According to r2SCAN, for the best-conducting or the mean polarisation, MnRhBe2 (#225) (remark: above a zero of ε1 at 1.46 eV that is too damped to count) has a lowest plasmon energy for the most conductive or the average polarisation of 23.47 eV.
At the r2SCAN, for the best-conducting or the mean polarisation level, perovskite SrIrO3 shows a lowest plasmon energy for the most conductive or the average polarisation of 1.13 eV.
According to r2SCAN, for the best-conducting or the mean polarisation, Sc2In3Al (#65) (remark: above a zero of ε1 at 1.13 eV that is too damped to count) has a lowest plasmon energy for the most conductive or the average polarisation of 12.95 eV.
According to r2SCAN+rVV10, for the best-conducting or the mean polarisation, YFe2Si2 (I4/mmm) (remark: above a zero of ε1 at 1.89 eV that is too damped to count) has a lowest plasmon energy for the most conductive or the average polarisation of 16.89 eV.